DFT results

## triclinic C4H8Li2O8 (P-1)
r2SCAN+rVV10 shifted to the HSE06 gap results
direct optical absorption onset E_onset at 1 μm⁻¹: 6.48 eV
calculated absorption threshold measured from the band-gap energy: 0.03 eV
direct optical absorption onset E_onset at 10 μm⁻¹: 7.28 eV
coefficient of direct absorption for 589 nm light: 0.00 per μm
photovoltaic efficiency limit of a 0.5 μm film from direct optical transitions: 0.0 %

## orthorhombic Co3S8Ta2 (Pbam)
r2SCAN results
Co spin moment magnitude (with SOC): 1.04 Bohr magnetons
total spin magnetic moment with spin-orbit coupling: 2.99 μB per formula unit

## orthorhombic AsGe3Te4 (Imm2)
r2SCAN+rVV10 results
reflectance at 450 nm: 79 %
reflectance at 550 nm: 79 %
reflectance at 633 nm: 77 %
reflectance at 650 nm: 77 %

## tetragonal EuP2Ru2 (I4/mmm)
r2SCAN results
μ_0M_s: 0.92 T
spin polarization ratio at the Fermi level: 34 %